First-principles data

crystal & case & functional & remark & ΔE for removal of neutral TiO to infinity (all atoms frozen) [eV] \\
\hline
(100) surface of TiN, initially bare, with 8.4 oxygen atoms added per square nanometer & recoil ejection of TiO from the surface, kick along the outward normal to the entire TiO group with the ligands it shares with neighbours, 5 Ti–N and 1 O–Ti surface bonds, Ti 1.80 Å beneath the top atom, cell area 0.71 nm², 0 K & PBEsol on r²SCAN geometries & not checked against measurements & 10.57 \\